Simulation summary

## KOH (P21/c), on the r2SCAN structure
RPA results
enthalpy of formation: -1.45 eV/atom
expt.: KOH (monoclinic, P21/m): formation enthalpy = -424.7 kJ/mol (298.15 K)

## BaDy2CuO5 (Pnma)
PBE results
remark: 4f moments left out
spin magnetic moment μ_S on the copper atom: 0.54 Bohr magnetons